First-principles data

intermetallic MgAg$_{3}$Zn$_{2}$ [Cmmm]
functional: r2SCAN
absorption cross section per unit volume of a small sphere in water from 400 to 700 nm: 19 μm²/μm³
absorption cross section per unit volume of a small sphere in water from 700 to 1350 nm: 1.1 μm²/μm³

intermetallic Zr$_{3}$Fe$_{8}$Cu [R3m]
functional: r2SCAN
average volume per atom: 14.2 Å3/atom